r2SCAN gives the (331) surface of RhIrP in Fm-3m a surface energy of 2.05 J/m2.